Compound, Symmetry, Functional, L* (CIELAB colour), a* (CIELAB colour), CIELAB b*, CIELAB chroma
rhombohedral Li₃Zn₂, "R3̄m, #166", DFT-r2SCAN, 91, -1, 7, 7
orthorhombic Cu₂SiSe₃, "Imm2, #44", DFT-r2SCAN, 62, -3, -1, 3
BaScIn2, P4/mmm, DFT-r2SCAN, 80, -2, 8, 8
orthorhombic PdPt₂B, "Pnma, #62", DFT-r2SCAN, 79, 1, 4, 4
Sc4MgC2Sb, P-6m2, DFT-r2SCAN, 74, 1, 5, 5
tetragonal Ru₂CuZn, "P4mm, #99", DFT-r2SCAN, 84, -1, -1, 1
orthorhombic Zr₂TiAg₂, "Cmmm, #65", DFT-r2SCAN, 84, 0.00, 0.00, 0.00
cubic Dy₄Rh₇Ge₆, "Im3̄m, #229", DFT-r2SCAN, 79, -1, 9, 9